{"formula": "pristine NiSi(010) in the Pnma setting with b as the smallest lattice parameter", "case": "surface Ni atom (bonded to 4 Si, and to Br and Ti of the adsorbate; 0.3 Å above the adsorbate-free surface's top heavy atom; one of 2 alike) beside reacted TiBr4 (split into Br3Ti (on Ni and Si) and Br (on Si)), coverage 0.89 per nm²", "xc": "RPBE ΔSCF on r2SCAN+rVV10 geometries", "remark": "its lab check passed, but had no case like this; the thin slab distorts; the surface is metastable, as it has a lower form; its calibration, in a metal, may not carry over; other products may be lower", "BE(Ni 2p3/2) relative to the Fermi edge with single-line experimental calibration [eV]": 852.75}